DFT results

Crystal	Case	Theory	Remark	Shortest adsorbate–surface F–W distance [angstrom]	Longest F–W(surf) bond length [angstrom]	z − z(top heavy atom of the adsorbate-free surface) [angstrom]
adsorbate-free W(110)	F atom (bonded to 3 W of the surface) of reacted MoF6 (split into F4Mo (on W) and 2 × F (on W)), θ = 0.88 nm⁻²	r2SCAN+rVV10	other products may be lower	2.11	2.34	1.5